Calculated properties

An ordered monolayer of the alcohol C10H5F17O (R-OH → RO* + ½ H2, R = 1H,1H,2H,2H-perfluorodecyl) on adsorbate-free Au(111) surface was studied in rev-vdW-DF2 (remark: this kind of calculation missed its lab check; without the herringbone reconstruction), where its surface density that minimises the energy per adsorbed molecule (2.29, 2.75 and 3.43 compared) equals 2.75 molecules/nm². Within optB88-vdW on rev-vdW-DF2 geometries, an ordered monolayer of the carboxylic acid C7H6O2 (R-COOH → RCOO* + H*, R = phenyl, H* on a surface anion) on adsorbate-free rutile-type GeO2(110) (remark: this kind of calculation missed its lab check; sensitive to the slab's thickness) is found to have a surface density that minimises the energy per adsorbed molecule (2.8, 3.74 and 4.2 compared) of 2.80 molecules/nm². An ordered monolayer of the alcohol C10H5F17O (R-OH → RO* + H*, R = 1H,1H,2H,2H-perfluorodecyl, H* on a surface anion) on bare wurtzite ZnO(10-10) was studied in rev-vdW-DF2 (remark: this kind of calculation missed its lab check; at one density or more, protons moved, so the layer isn't quite the equation's product), where its surface density that minimises the energy per adsorbed molecule (1.99, 2.39 and 2.98 compared) equals 1.99 molecules/nm². An ordered monolayer of the carboxylic acid C9H18O2 (R-COOH → RCOO* + ½ H2, R = octyl) on bare Ru(10-10) was studied in optB88-vdW on rev-vdW-DF2 geometries (remark: this kind of calculation missed its lab check), where its surface density that minimises the energy per molecule, of the two values 3.49 and 4.36 equals 4.36 molecules/nm². An ordered monolayer of the alcohol C10H5F17O (R-OH → RO* + ½ H2, R = 1H,1H,2H,2H-perfluorodecyl) on unfunctionalized TiN(100) was studied in BEEF-vdW on rev-vdW-DF2 geometries (remark: this kind of calculation missed its lab check), where its surface density that minimises the energy per adsorbed molecule (2.8, 3.2 and 3.74 compared) equals 3.74 molecules/nm². Within optB88-vdW on rev-vdW-DF2 geometries, an ordered monolayer of the thiol C8H18S (R-SH → RS* + ½ H2, R = octyl) on bare Pd(111) (remark: this kind of calculation missed its lab check; r2SCAN+rVV10's magnetism here may be an artefact) is found to have a surface density that minimises the energy per adsorbed molecule (3.81, 4.36 and 5.09 compared) of 3.81 molecules/nm². Within BEEF-vdW on rev-vdW-DF2 geometries, an ordered monolayer of the phosphonic acid C8H19O3P (R-PO(OH)2 → RPO3H* + H*, R = octyl, H* on a surface anion) on clean monoclinic ZrO2(001) (remark: this kind of calculation missed its lab check; at one density or more, protons moved, so the layer isn't quite the equation's product; at one density or more, includes a rearrangement of the surface) is found to have a surface density that minimises the energy per molecule, of the two values 2.48 and 3.73 of 2.48 molecules/nm². Within r2SCAN+rVV10 on rev-vdW-DF2 geometries, an ordered monolayer of the carboxylic acid C3H6O2 (R-COOH → RCOO* + ½ H2, R = ethyl) on adsorbate-free Pt(111) surface (remark: this kind of calculation missed its lab check) is found to have a surface density that minimises the energy per adsorbed molecule (3.75, 4.28 and 5 compared) of 5.00 molecules/nm². An ordered monolayer of the sulfonic acid C4H10O3S (R-SO3H → RSO3* + ½ H2, R = butyl) on adsorbate-free Ir(111) surface was studied in r2SCAN+rVV10 on rev-vdW-DF2 geometries (remark: this kind of calculation missed its lab check), where its surface density that minimises the energy per adsorbed molecule (3.93, 4.49 and 5.24 compared) equals 4.49 molecules/nm². An ordered monolayer of the silanetriol C8H20O3Si (O-H* + R-Si(OH)3 → O-Si(OH)2R* + H2O, R = octyl) on hydroxylated rutile SnO2(110), with 4.7 terminal OH and 4.7 bridging OH per nm² was studied in BEEF-vdW on rev-vdW-DF2 geometries (remark: this kind of calculation missed its lab check; sensitive to the slab's thickness; the silanes aren't cross-linked), where its surface density that minimises the energy per molecule, of the two values 3.11 and 4.66 equals 3.11 molecules/nm². An ordered monolayer of the thiol C18H38S (R-SH → RS* + H*, R = octadecyl, H* on a surface anion) on pristine (1-102) face of the α polymorph of Al2O3 was studied in BEEF-vdW on rev-vdW-DF2 geometries (remark: this kind of calculation missed its lab check), where its surface density that minimises the energy per molecule, of the two values 2.74 and 4.11 equals 2.74 molecules/nm². Within rev-vdW-DF2, an ordered monolayer of the phosphonic acid C18H39O3P (R-PO(OH)2 → RPO3H* + ½ H2, R = octadecyl) on adsorbate-free Ni(111) surface (remark: this kind of calculation missed its lab check) is found to have a surface density that minimises the energy per adsorbed molecule (3.21, 3.85 and 4.81 compared) of 3.21 molecules/nm².